DFT results

[r2SCAN] trigonal Sc-Pd-Ag-Ga compound ScPd2AgGa2 [P-3m1, #164]: ρλ along the worst axis = 14.1 ×10⁻¹⁶ Ω m²
[r2SCAN] monoclinic Y-Co-Ga compound Y3CoGa [C2/m, #12]: ρλ along the worst axis = 68.8 ×10⁻¹⁶ Ω m²
[r2SCAN] tetragonal Sr-Au-Ga-Sn compound SrAu2GaSn [P4/nmm, #129]: ρλ along the worst axis = 54.7 ×10⁻¹⁶ Ω m²
[r2SCAN] orthorhombic Ca-Ni-Cu compound Ca2NiCu [Amm2, #38]: ρλ along the worst axis = 36.4 ×10⁻¹⁶ Ω m²